First-principles data

formula & system & functional & Ga(central)–Sb(leaving) Wiberg index & intrinsic atomic orbital partial charge on the central gallium atom [e] & partial charge on the leaving antimony from intrinsic atomic orbital analysis [e] \\
\hline
second intermediate in Ga–Sb bond cleavage of GaCl2(H2O)-SbH2 (GaSb cluster model) by HCl in water & 3 further explicit waters, etchant at 1 mol/L, its parts already together, a path on which the metal first binds the new group; at this point: with the bond whole and a new group other than water on the metal & ωB97M-V/SMD//B3LYP-D4 & 0.79 & 0.62 & 0.75 \\